Calculated properties

* BiFe2F9 (space group P321): HSE06 (remark: not the ground state) largest local spin magnetic moment μ_spin 4.379 Bohr magnetons
* tetragonal ZrSeS (space group P-4m2), +1% uniaxial strain parallel to [100]: SCAN0 computed min. direct gap 1.566 eV
* tetragonal LaAgSe (space group P4/nmm): PBEsol D(E) averaged from about 0.2 eV below to about 0.2 eV above E_F 0.173 states/eV per atom
* monoclinic Au5Bi (space group P2/m): PBEsol mass density 17.52 g cm⁻³, a-axis lattice constant 4.430 Å, cell parameter along the b axis 4.112 Å, cell length c 6.579 Å, lattice parameter β (conventional cell) 109.2 °, mean distance between the bismuth site and the 12 closest atoms 3.024 Å
* V2FeGaN (space group P4/mmm): PBEsol softest optical mode frequency at q = 0 (negative if unstable) 100.2 cm⁻¹
* CsNa2AsSe4 (space group I-42m): PET-MAD-S 1.6+D3(BJ) (machine-learned potential) cell volume per atom 31.1 Å³ per atom
* monoclinic HfZr2Pt4As4 (space group Pm): SevenNet-l3i5 (machine-learned potential) cell volume per atom 18.5 Å³ per atom
* monoclinic Cs3KAg2Sb2 (space group Pm): r2SCAN directionally averaged hole effective mass (harmonic mean) 1.829 m₀, shear modulus (VRH average) 6.20 GPa, modulus of elasticity (Hill average) 16.47 GPa, Poisson's ratio (Hill) 0.328, longitudinal wave speed c_L in a polycrystal 2.299 km s⁻¹